Calculated properties

According to r2SCAN+rVV10, Bi₂Sr₄O (I4mm) has a calculated Eg (nonpolar reference) of 1.22 eV.
At the r2SCAN+U level, FeNiBaF₇ (Cc) shows a calculated Eg (nonpolar reference) of 2.07 eV.
At the r2SCAN+rVV10 level, In2S3 (P61) shows a calculated Eg (nonpolar reference) of 1.95 eV.
According to r2SCAN meta-GGA, ZnCd₃O₄ (Pmn2₁) has a calculated Eg (nonpolar reference) of 0.34 eV.